crystal  symmetry  method  atomic volume [Å³ per atom]
LaSi2  P6/mmm  PBE  21.7